Calculated properties

Mg$_2$SiO$_4$ in Cmc2$_1$, no. 36, Au substitutional on Si, substitution level 1/10 | MVS | total spin magnetic moment of the cell: 1.021 Bohr magnetons | maximum local spin moment: 0.485 Bohr magnetons
β-Li3TaO4 in C2/c, P substituting for O (site 4 of 4), 1 in 16 | LDA | total spin magnetic moment of the cell: 0.958 Bohr magnetons | maximum local spin moment: 0.556 Bohr magnetons
Mg3Nb6O11 in P-3m1, Mo substituting for Mg (4-fold site), 1 in 6 | r2SCAN (remark: doubtful: the moment doesn't fit the electron count, so bands are partly filled on this k-mesh) | total spin magnetic moment of the cell: 2.505 Bohr magnetons | maximum local spin moment: 1.270 Bohr magnetons
monoclinic Ga$_2$O$_3$, Be substitutional on Ga (4-fold site), substitution level 1/16 | r2SCAN | total spin magnetic moment of the cell: 1 Bohr magnetons | maximum local spin moment: 0.680 Bohr magnetons
Sr$_2$GeO$_4$ in P2$_1$/c, no. 14, Bi substitutional on Sr (8-fold site), substitution level 1/8 | r2SCAN | total spin magnetic moment of the cell: 1 Bohr magnetons
MnGa$_2$S$_2$Se$_2$ in C2, no. 5, Si substitutional on Ga (site 1 of 2), substitution level 1/10 | r2SCAN | total spin magnetic moment of the cell: 24 Bohr magnetons | maximum local spin moment: 4.339 Bohr magnetons
Ba$_3$MnSb$_2$O$_9$ in P-3m1, no. 164, Bi substitutional on Sb, substitution level 1/4 | HSEsol | total spin magnetic moment of the cell: 8 Bohr magnetons | maximum local spin moment: 4.517 Bohr magnetons
ordered In$_{0.75}$Ga$_{0.25}$Se in P-6m2, no. 187, P substitutional on Se (site 1 of 4), substitution level 1/24 | r2SCAN+D3(BJ) (remark: doubtful) | total spin magnetic moment of the cell: 0.125 Bohr magnetons | maximum local spin moment: 0.039 Bohr magnetons
monoclinic BaIrO$_3$ in C2/m, no. 12, Au substitutional on Ir (site 4 of 4), substitution level 1/6 | HSE06 | total spin magnetic moment of the cell: 4 Bohr magnetons | maximum local spin moment: 0.778 Bohr magnetons
In4Se3S, As substituting for Se (site 3 of 3) in a sheet, 1 in 12 | PBEsol | total spin magnetic moment of the cell: 1 Bohr magnetons | maximum local spin moment: 0.267 Bohr magnetons
chalcopyrite MgSiAs$_2$, Y substitutional on Mg, substitution level 1/16 | r2SCAN+D3(BJ) (remark: doubtful: the moment doesn't fit the electron count, so bands are partly filled on this k-mesh) | total spin magnetic moment of the cell: 0.750 Bohr magnetons | maximum local spin moment: 0.140 Bohr magnetons
Mo$_3$SnS$_5$Se$_3$ in P3m1, no. 156, neutral Sn-on-S antisite (site 1 of 5), 36 atoms/cell | HSE12s (remark: doubtful) | total spin magnetic moment of the cell: 0.222 Bohr magnetons | maximum local spin moment: 0.092 Bohr magnetons